First-principles data

formula, space group, system, functional, surface energy σ [J/m2]
Ti4CuC3, "P63/mmc, #194", (0001) slab, r2SCAN meta-GGA, 1.4